Within r²SCAN+rVV10, layered hexagonal (held flat) BeO with Zn on 41.7% of the cation sites (stress-free, one quasi-random Be28Zn20O48 cell) (remark: not checked against measurements) is found to have an E − E_wz of 254.0 meV per formula unit.
Within r²SCAN ΔSCF on r²SCAN+rVV10 geometries, a C atom (in C6H16NSi; bonded to H, 2 C and N; one of 2 alike) of reacted SiH3(NiPr2) (split into C6H16NSi (on Al and O) and H (on Al)) on bare α-Al2O3(0001) (coverage 0.73 per nm²) (remark: not checked against measurements; other products may be lower) is found to have a core-level C 1s binding-energy shift (relative to C bonded to H, N and 2 C in gaseous SiH3(NiPr2)) of -0.02 eV.
Ga on Hf's site next to N on O's site in HfZrO4 in Pc (polar orthorhombic phase, Hf and Zr in alternate (001) planes, charge +2, on the O site with 2 Hf at 2.12 to 2.24 Å and 2 Zr at 2.15 to 2.26 Å, atom: Ga with 4 O at 1.85 to 2.02 Å and 1 N at 1.96 Å, part of the defect) was studied in r²SCAN ΔSCF (remark: such values missed their lab check, which had only other elements), where its Ga 2p core-level binding energy shift relative to substitutional Ga on the Hf site in charge state -1 equals 0.28 eV, its Ga 2p BE shift due to initial-state effects, relative to the Ga-on-Hf defect at q = -1 equals 0.39 eV and its final-state component of the Ga 2p CLS (vs. Ga_Hf with q = -1) equals -0.11 eV.
Within HSE, nitrogen vacancy near the interface of (1-100)-oriented GaN with Si3N4 (a-Si3N4 side, 1.3 Å from interface 2, site with 3 Si nearest neighbors) (remark: one site in one model) is found to have an integrated spin density in charge state 0 of 1 Bohr magnetons, a d(Si–Si), shortest across the vacancy in the 0 charge state of 2.58 Å and a largest Hirshfeld-projected spin on any one atom, an Si atom, charge state 0 of 0.30 Bohr magnetons.
The manganese interstitial next to substitutional gold in diamond cubic silicon in Fd-3m (charge -1, spin 5/2, about C3v symmetry, nucleus: Si with 4 Si at 2.32 to 2.44 Å and 1 Mn at 2.50 Å, 2.5 Å from the atom with the most spin, mean of 3 alike) was studied in PBEsol on HSE06 geometries (remark: not a gapped ground state in this method; sensitive to the k-mesh), where its site spin magnetisation (Voronoi-cell integration) equals 0.112 electrons.
Interstitial gold diffusion in Ti3SiC2 (titanium silicocarbide) in P63/mmc was studied in r²SCAN (remark: not checked against measurements), where its in-plane migration barrier, (001) plane equals 0.09 eV, its upper bound on the barrier to 3D long-range migration, E_m equals 10.15 eV and its dissolution energy of Au at the rate-limiting saddle point (reference: bulk gold) equals 1.42 eV.
The reaction W-O + H2 → W-H + H-O of one molecule with one W-O bond in WO3 in non-crystalline form (scission of a representative 2.02 Å bond, with 5 O around the attacked tungsten and 2 W subtending 170° at the leaving oxygen) was studied in rev-vdW-DF2 on r²SCAN+rVV10 geometries (remark: the same calculation in r2SCAN+rVV10 missed its lab check on reaction energies; a learned potential made the glass; other bonds change too; its cells are open ones, with large voids; the search is unsure in glasses with a metal; reducing the cations instead may be far more favourable; the attacked bond doesn't fully break), where its energy of reaction from the separated gas molecule and glass, negative when energetically favored equals 0.67 eV.
The reaction TaCl5 → TaCl4* + Cl* (dissociative adsorption) on clean monoclinic HfO2 (-111) surface (1.31 nm² supercell) was studied in transition-state theory on HSE06-D3(BJ)//r²SCAN+rVV10 (remark: r2SCAN+rVV10 missed its lab check on barriers), where its log10(k_f/s⁻¹) at 100 °C starting from the adsorbed pre-reaction complex equals 6.2, its log10(k_f/s⁻¹) at 200 °C starting from the adsorbed pre-reaction complex equals 7.5, its log10(k_f/s⁻¹) at 300 °C starting from the adsorbed pre-reaction complex equals 8.4 and its log10(k_f/s⁻¹) at 400 °C starting from the adsorbed pre-reaction complex equals 9.0.
TiSi2 (titanium disilicide) in Cmcm (C49 (a < c < b), (010)/[100] shear system, other stresses relaxed) was studied in RPBE, where its shear component of the Cauchy stress at an imposed shear strain of 1.4% equals 1.49 GPa, its shear component of the Cauchy stress at an imposed shear strain of 3.5% equals 3.68 GPa, its shear component of the Cauchy stress at an imposed shear strain of 7% equals 7.16 GPa, its shear component of the Cauchy stress at an imposed shear strain of 10.5% equals 10.2 GPa, its shear component of the Cauchy stress at an imposed shear strain of 14% equals 12.6 GPa and its shear component of the Cauchy stress at an imposed shear strain of 17.5% equals 14.0 GPa.
antipolar orthorhombic (Pbca) Hf0.5Zr0.5O2 co-doped with 3.12 cat.% Mg and 6.25 cat.% Ta (zero stress, one Zr15Hf14Ta2MgO64 special quasirandom structure (SQS)) was studied in r²SCAN (remark: not checked against measurements), where its shortest axis of the pseudocubic unit cell equals 5.013 Å, its intermediate pseudocubic lattice parameter equals 5.070 Å and its longest pseudocubic axis equals 5.237 Å.
An O atom (bonded to 1 In, 1 Ga and 1 Zn; 3.12 Å from the defect) at an O vacancy holding one H (charge +1; as H on metal; the missing O was bonded to 1 In, 1 Ga and 2 Zn; nearest metals Ga at 1.8 Å, Zn at 2.0 Å, In at 2.5 Å, Zn at 2.6 Å and Ga at 3.2 Å) in amorphous In-Ga-Zn oxide (In:Ga:Zn = 1:1:4) was studied in HSE06 on r²SCAN geometries (remark: such values missed their lab check; a learned potential made the glass), where its ¹⁷O NMR quadrupolar coupling parameter C_Q equals 4.82 MHz.
Si-Si bond cleavage in Si(SiH3)F2-SiH3 (a cluster model of silicon) by F⁻ in aqueous solution (microsolvated by 6 extra waters, 1 mol/L etchant, associative route) was studied in ωB97M-V/SMD//B3LYP-D4 (remark: this method missed its lab check), where its ΔG‡(25 °C, largest rise from reactants or any earlier minimum, incl. off-path) equals 60.9 kJ/mol, its log10 of the per-bond transition state theory rate in s⁻¹ at 25 °C in 1 M etchant equals 2.1 and its Eyring log(k_2/M⁻¹ s⁻¹) per bond at 25 °C and infinite dilution equals 5.2.